Calculated properties

TaNbSn₃S₇Se₃ in Cm by r²SCAN+D3(BJ) -> energy of mixing from Nb2Sn3S7Se3 and Ta2Sn3S7Se3 in the Cm structure -1.209 meV/atom